Simulation summary

- manganese atom in place of aluminum at the Σ5 [001](210) symmetric tilt grain boundary in L12 Al₃Sc, Al substitutional site, 1.9 Å off the boundary plane, 1 solute/1.12 nm²: DFT (r2SCAN) (remark: not checked against measurements) solute binding energy relative to a substitutional site in bulk Al₃Sc, negative if bound -0.44 eV